DFT results

| Compound | Symmetry | System | Theory | Result |
|---|---|---|---|---|
| Cu2Ga2S3Te | P3m1 | - | LAK | electronic density of states near the Fermi level (within about 0.2 eV) 0.203 states/eV per atom |
| LaTaNbCu2 | I-4m2 | - | HSE06 | electronic density of states near the Fermi level (within about 0.2 eV) 0.934 states/eV per atom |
| CrSe2 (chromium diselenide) | R-3m | - | r²SCAN+rVV10+SOC | electronic density of states near the Fermi level (within about 0.2 eV) 0.537 states/eV per atom; largest local magnetic moment (spin contribution) 2.853 μ_B; max. abs. orbital moment on a single atom 0.018 μ_B |
| In2B2PSb3 | P3m1 | - | PBEsol | electronic density of states near the Fermi level (within about 0.2 eV) 0.196 states/eV per atom; Voigt–Reuss–Hill shear modulus 27.73 GPa; Young's modulus (Voigt–Reuss–Hill average) 72.93 GPa; c11 94.21 GPa; c12 38.96 GPa; c13 48.75 GPa |
| CaPdNiP2 | I-4m2 | +3.6% uniaxial strain along [001], other dimensions held | LDA | electronic density of states near the Fermi level (within about 0.2 eV) 0.482 states/eV per atom |
| Hf2NbAg intermetallic | P4/mmm | - | r²SCAN+rVV10 | electronic density of states near the Fermi level (within about 0.2 eV) 0.960 states/eV per atom; mean carrier speed at the Fermi energy 3.947 10⁵ m/s |
| MgZrAuPd intermetallic | F-43m | - | LDA (VWN)+SOC | electronic density of states near the Fermi level (within about 0.2 eV) 0.691 states/eV per atom; mean carrier speed at the Fermi energy 4.549 10⁵ m/s |
| zirconium titanium telluride (ZrTiTe4) | P2/m | biaxially strained by +1.2% in the (100) plane | r²SCAN+D3(BJ) | electronic density of states near the Fermi level (within about 0.2 eV) 0.311 states/eV per atom; E(ε) − E(0) 2.507 meV/atom; average in-plane stress (tensile positive) 1.143 GPa |